r²SCAN+rVV10 gives monoclinic CsRbCdBr₄ (P2₁/m, No. 11) a Br 4p PDOS per atom integrated over occupied states of 5.7 and a Br 4p-band center vs. VBM (occupied states) of -1.13 eV.

r2SCAN predicts that tetragonal CaPt₄Zn₈ (I4/mmm, No. 139) has a Pt 5d PDOS per atom integrated over occupied states of 9.3, a centroid of the occupied Pt 5d PDOS (E_F = 0) of -3.73 eV, a Zn 3d PDOS per atom integrated over occupied states of 10 and a centroid of the occupied Zn 3d PDOS (E_F = 0) of -7.59 eV.

r2SCAN predicts that Yb2S3 (Pnma) has an Yb 5d PDOS per atom integrated over occupied states of 1.9, an Yb 4f PDOS per atom integrated over occupied states of 13.3, a centroid of the occupied Yb 4f PDOS (E_F = 0) of -1.52 eV, a S 3p PDOS per atom integrated over occupied states of 4.6 and a centroid of the occupied S 3p PDOS (E_F = 0) of -2.25 eV.

r2SCAN gives TmPdGa2 (Cmcm) a Tm 5d PDOS per atom integrated over occupied states of 2.1, a centroid of the occupied Tm 5d PDOS (E_F = 0) of -2.68 eV, a Pd 4d PDOS per atom integrated over occupied states of 9.2, a centroid of the occupied Pd 4d PDOS (E_F = 0) of -3.65 eV, a Ga 4s PDOS per atom integrated over occupied states of 1.0 and a centroid of the occupied Ga 4s PDOS (E_F = 0) of -6.81 eV.

r²SCAN+rVV10 gives monoclinic Fr₂K₃H₅ (C2/m, No. 12) a K 3p PDOS per atom integrated over occupied states of 6.0, a K 3p-band center vs. VBM (occupied states) of -13.19 eV, a H 1s PDOS per atom integrated over occupied states of 1.6 and a H 1s-band center vs. VBM (occupied states) of -0.55 eV.

r²SCAN+rVV10 gives monoclinic Mg(BF₄)₂ (magnesium fluoroborate) (C2/m, No. 12) a B 2p PDOS per atom integrated over occupied states of 0.8, a B 2p-band center vs. VBM (occupied states) of -4.32 eV, a F 2p PDOS per atom integrated over occupied states of 5.6 and a F 2p-band center vs. VBM (occupied states) of -2.09 eV.

r2SCAN gives Ag6Au5Zn (C2/m) an Ag 4d PDOS per atom integrated over occupied states of 9.9, a centroid of the occupied Ag 4d PDOS (E_F = 0) of -4.82 eV, an Au 5d PDOS per atom integrated over occupied states of 9.8, a centroid of the occupied Au 5d PDOS (E_F = 0) of -4.46 eV, a Zn 3d PDOS per atom integrated over occupied states of 10 and a centroid of the occupied Zn 3d PDOS (E_F = 0) of -7.73 eV.

r2SCAN predicts that hexagonal V₄GaC₃ (P6₃/mmc, No. 194) has a V 3d PDOS per atom integrated over occupied states of 3.8, a centroid of the occupied V 3d PDOS (E_F = 0) of -3.27 eV, a Ga 4s PDOS per atom integrated over occupied states of 1.2, a centroid of the occupied Ga 4s PDOS (E_F = 0) of -6.75 eV, a Ga 4p PDOS per atom integrated over occupied states of 2.3 and a centroid of the occupied Ga 4p PDOS (E_F = 0) of -3.67 eV.

r²SCAN+rVV10 predicts that tetragonal Ga₂BiAs (P4̄m2, No. 115) has a Ga 4s PDOS per atom integrated over occupied states of 1.1, a centroid of the occupied Ga 4s PDOS (E_F = 0) of -7.04 eV, a Ga 4p PDOS per atom integrated over occupied states of 1.9, a Bi 6s PDOS per atom integrated over occupied states of 1.5, a centroid of the occupied Bi 6s PDOS (E_F = 0) of -11.27 eV and a Bi 6p PDOS per atom integrated over occupied states of 3.3.

r2SCAN predicts that trigonal K₂Al₂As₂O₇ (P3̄m1, No. 164) has an As 4p PDOS per atom integrated over occupied states of 1.8, an As 4p-band center vs. VBM (occupied states) of -3.37 eV, an O 2p PDOS per atom integrated over occupied states of 5.1 and an O 2p-band center vs. VBM (occupied states) of -2.50 eV.

r2SCAN predicts that cubic Ba₂LuTaO₆ (barium lutetium tantalate) (Fm3̄m, No. 225) has a Ta 5d PDOS per atom integrated over occupied states of 2.4, a Ta 5d-band center vs. VBM (occupied states) of -3.32 eV, an O 2p PDOS per atom integrated over occupied states of 5.1 and an O 2p-band center vs. VBM (occupied states) of -1.85 eV.

r2SCAN gives rhombohedral CaBi₂InO₆ (R3, No. 146) an In 5p PDOS per atom integrated over occupied states of 0.7, an In 5p-band center vs. VBM (occupied states) of -3.98 eV, an O 2p PDOS per atom integrated over occupied states of 5.0 and an O 2p-band center vs. VBM (occupied states) of -3.00 eV.

r²SCAN+rVV10 gives triclinic Ba(OH)I·4H₂O (P1̄, No. 2) an I 5p PDOS per atom integrated over occupied states of 5.7 and an I 5p-band center vs. VBM (occupied states) of -0.70 eV.

r2SCAN predicts that orthorhombic Eu₂NiRhIn₄ (Amm2, No. 38) has a Eu 5d PDOS per atom integrated over occupied states of 1.7, a centroid of the occupied Eu 5d PDOS (E_F = 0) of -2.83 eV, a Eu 4f PDOS per atom integrated over occupied states of 6.8, a centroid of the occupied Eu 4f PDOS (E_F = 0) of -0.34 eV, a Ni 3d PDOS per atom integrated over occupied states of 8.9 and a centroid of the occupied Ni 3d PDOS (E_F = 0) of -1.55 eV.

r2SCAN gives RbTl3F6 (P21/c) a F 2p PDOS per atom integrated over occupied states of 5.6 and a F 2p-band center vs. VBM (occupied states) of -2.34 eV.

r²SCAN+rVV10 gives triclinic C₁₄H₁₇BF₂N₄ (P1̄, No. 2) a C 2p PDOS per atom integrated over occupied states of 2.8, a C 2p-band center vs. VBM (occupied states) of -5.76 eV, a H 1s PDOS per atom integrated over occupied states of 0.7, a H 1s-band center vs. VBM (occupied states) of -6.29 eV, a B 2p PDOS per atom integrated over occupied states of 1.1 and a B 2p-band center vs. VBM (occupied states) of -7.87 eV.

r²SCAN+U gives monoclinic Li₃Fe(CO₃)(PO₄) (P2₁/m, No. 11) an O 2p PDOS per atom integrated over occupied states of 5.0 and an O 2p-band center vs. VBM (occupied states) of -4.65 eV.

r2SCAN gives monoclinic SbP₂O₇ (P2₁/c, No. 14) an O 2p PDOS per atom integrated over occupied states of 5.0 and an O 2p-band center vs. VBM (occupied states) of -3.81 eV.

r2SCAN gives tetragonal Lu₂Fe₃Si₅ (P4/mnc, No. 128) a Lu 5d PDOS per atom integrated over occupied states of 2.6, a centroid of the occupied Lu 5d PDOS (E_F = 0) of -3.40 eV, a Lu 4f PDOS per atom integrated over occupied states of 14, a centroid of the occupied Lu 4f PDOS (E_F = 0) of -4.62 eV, a Fe 3d PDOS per atom integrated over occupied states of 7.1 and a centroid of the occupied Fe 3d PDOS (E_F = 0) of -1.91 eV.

r²SCAN+rVV10 gives triclinic C₆H₆Cl₂N₄O₂ (P1̄, No. 2) a N 2p PDOS per atom integrated over occupied states of 3.7, a N 2p-band center vs. VBM (occupied states) of -3.85 eV, a Cl 3p PDOS per atom integrated over occupied states of 5.0 and a Cl 3p-band center vs. VBM (occupied states) of -2.75 eV.

r2SCAN predicts that tetragonal Ni₉Ga₂As (P4/mmm, No. 123) has an As 4s PDOS per atom integrated over occupied states of 1.7, a centroid of the occupied As 4s PDOS (E_F = 0) of -12.59 eV, an As 4p PDOS per atom integrated over occupied states of 3.7 and a centroid of the occupied As 4p PDOS (E_F = 0) of -5.80 eV.

r2SCAN predicts that orthorhombic Sc₈FeSn₂ (Immm, No. 71) has a Sc 3d PDOS per atom integrated over occupied states of 1.9, a centroid of the occupied Sc 3d PDOS (E_F = 0) of -1.46 eV, a Fe 3d PDOS per atom integrated over occupied states of 7.0, a centroid of the occupied Fe 3d PDOS (E_F = 0) of -1.83 eV, a Sn 5s PDOS per atom integrated over occupied states of 1.4 and a centroid of the occupied Sn 5s PDOS (E_F = 0) of -8.10 eV.

r2SCAN gives tetragonal Mn₅GeB₂ (I4/mcm, No. 140) a B 2p PDOS per atom integrated over occupied states of 2.8 and a centroid of the occupied B 2p PDOS (E_F = 0) of -4.53 eV.

r²SCAN+rVV10 predicts that Y4Bi3P (Cmmm) has an Y 4d PDOS per atom integrated over occupied states of 1.9, a Bi 6s PDOS per atom integrated over occupied states of 1.6, a centroid of the occupied Bi 6s PDOS (E_F = 0) of -10.81 eV, a Bi 6p PDOS per atom integrated over occupied states of 3.8, a centroid of the occupied Bi 6p PDOS (E_F = 0) of -2.25 eV and a P 3p PDOS per atom integrated over occupied states of 4.1.